A surface Ir atom (bonded to 9 Ir, and to F of the adsorbate; 1.2 Å below the adsorbate-free surface's top heavy atom) beside intact adsorbed ClF3 on O-covered Ir(111) (0.25 ML, fcc sites, 2×2) (0.98 nm⁻² coverage) was studied in r²SCAN+rVV10 (remark: partly dissociated, with a bond stretched by over 18%; at best metastable, as a reacted form is lower), where its shortest bond length Ir-Ir equals 2.70 Å, its longest bond length Ir-Ir equals 2.74 Å and its bond length Ir-F (to the adsorbate) equals 2.06 Å.